First-principles data

compound & method & remark & result \\
\hline
reaction Ti(cyclo[CCHCHCHCH])Cl3* → TiCl3* + cyclo[CCHCHCHCH]* on Si-terminated C49-TiSi2(021) (axes a < c < b) & rev-vdW-DF2 & the saddle has no imaginary mode on a rigid slab; a much lower path may exist; DFT didn't follow the whole path & Ti-C distance in the transition state (breaking bond) 2.37 Å; net Bader charge on the adsorbate in the transition state -1.22 e; zero-point correction to the forward barrier -0.07 eV \\
conversion of Ti(cyclo[CCHCHCHCH])* to Ti* and cyclo[CCHCHCHCH]* on TiN(100) with both N and Ti in the terminating layer & rev-vdW-DF2 & - & Ti-C distance in the transition state (breaking bond) 3.51 Å; magnitude of the transition state's imaginary frequency (rigid slab) 47 cm-1; net Bader charge on the adsorbate in the transition state -0.33 e; zero-point correction to the forward barrier -0.07 eV \\
reaction Ti(CH3)CpCl2* → TiCpCl2* + CH3* on Al-terminated Al3Ti(110) & rev-vdW-DF2 & - & Ti-C distance in the transition state (breaking bond) 3.97 Å; magnitude of the transition state's imaginary frequency (rigid slab) 84 cm-1; net Bader charge on the adsorbate in the transition state -1.97 e; zero-point correction to the forward barrier -0.06 eV \\